DFT results

DFT-HSE06 run on Pt3Au2 (space group R-3m), sheared by +4.5% between the [11-20] and [0001] axes finished: average DOS within approximately ±0.2 eV of the Fermi level = 0.697 states/eV per atom, energy difference ΔE with respect to the unstrained lattice = 2.540 meV/atom, shear component of the stress tensor = 1.152 GPa
DFT-HSE06 run on Sc2RuAl (space group Fm-3m) finished: average DOS within approximately ±0.2 eV of the Fermi level = 0.468 states/eV per atom, Fermi velocity averaged over the Fermi surface = 5.197 10⁵ m/s
mTASK run on SnWMoTe6 (space group Cm) finished: average DOS within approximately ±0.2 eV of the Fermi level = 0.277 states/eV per atom
DFT-r2SCAN run on TiNiCuAl (space group F-43m), under 8 GPa finished: average DOS within approximately ±0.2 eV of the Fermi level = 0.458 states/eV per atom, Fermi velocity averaged over the Fermi surface = 3.352 10⁵ m/s
MS-B86bl run on ScTa2Al4 (space group I4/mmm) finished: average DOS within approximately ±0.2 eV of the Fermi level = 0.393 states/eV per atom
DFT-PBEsol run on Ga3Al2P2Bi3 (space group R3m) finished: average DOS within approximately ±0.2 eV of the Fermi level = 0.114 states/eV per atom, Hill shear modulus = 24.96 GPa, Young's modulus E in the Hill approximation = 64.71 GPa, single-crystal elastic constant C11 = 87.78 GPa, single-crystal elastic constant C12 = 39.40 GPa, single-crystal elastic constant C13 = 29.78 GPa
DFT-HSE06 run on CuZn3Te4 (space group P-43m), -1% isotropic strain within the (110) plane (remark: doubtful: the k-mesh, or the interpolation on it, may be too coarse) finished: average DOS within approximately ±0.2 eV of the Fermi level = 0.381 states/eV per atom
DFT-PBEsol run on PdIn2 (space group I4/mcm), -0.8% isotropic strain within the (100) plane finished: average DOS within approximately ±0.2 eV of the Fermi level = 0.374 states/eV per atom, energy difference ΔE with respect to the unstrained lattice = 1.102 meV/atom, mean in-plane stress σ∥ (positive = tensile) = -0.984 GPa
DFT (LDA) run on VPt2Se4Te2 (space group C2/m) finished: average DOS within approximately ±0.2 eV of the Fermi level = 0.604 states/eV per atom, spin polarisation near the Fermi level = 65.50 %, maximum spin magnetic moment on a single atom = 1.455 Bohr magnetons
DFT-HSE06 run on FeCo4Pd (space group P3m1), in the FeCo4Ni lattice finished: average DOS within approximately ±0.2 eV of the Fermi level = 0.471 states/eV per atom, spin polarisation near the Fermi level = -51.86 %, maximum spin magnetic moment on a single atom = 3.105 Bohr magnetons
DFT-r2SCAN run on NiSiGe (space group Pmn21) finished: average DOS within approximately ±0.2 eV of the Fermi level = 0.328 states/eV per atom
DFT (LDA) run on Ru2Ir (space group P-6m2) finished: average DOS within approximately ±0.2 eV of the Fermi level = 0.818 states/eV per atom
DFT (LDA) run on LaTiAlGe2 (space group I-4m2) (remark: doubtful: the average over energy may be far from the value at the Fermi level itself, and can even change the other way) finished: average DOS within approximately ±0.2 eV of the Fermi level = 0.692 states/eV per atom
AM05 run on V3NbN4 (space group Pmm2) finished: average DOS within approximately ±0.2 eV of the Fermi level = 0.163 states/eV per atom
DFT (LDA) run on Fe6PbSi (space group P4/mmm) finished: average DOS within approximately ±0.2 eV of the Fermi level = 0.965 states/eV per atom, spin polarisation near the Fermi level = -27.81 %, maximum spin magnetic moment on a single atom = 2.547 Bohr magnetons
BEEF-vdW run on Al2Ru (space group Pmmm) finished: average DOS within approximately ±0.2 eV of the Fermi level = 0.200 states/eV per atom